Simulation summary

Si (space group Fd-3m), nickel impurity on silicon site at an intrinsic (vacancy-type) Frank partial dislocation, Burgers vector 1/3⟨111⟩, line along ⟨110⟩, fault plane (111), core structure: 5/7 ring, with every atom fourfold, one defect per 15.4 Å of line / DFT (r2SCAN) (remark: not checked against measurements) / transition level above the bulk valence band (0/-1, at the core) 0.49 eV / transition level above the bulk valence band (+1/0, in the bulk) 0.09 eV / transition level above the bulk valence band (0/-1, in the bulk) 0.42 eV
GaN (space group P63mc), Zn on Ga's site at the threading mixed (a+c) dislocation, Burgers vector 1/3⟨11-23⟩, line along [0001], glide plane (1-100), lowest core structure found, one defect per 10.4 Å of line / DFT (r2SCAN) (remark: not checked against measurements) / transition level above the bulk valence band (0/-1, at the core) 0.93 eV / transition level above the bulk valence band (0/-1, in the bulk) 0.17 eV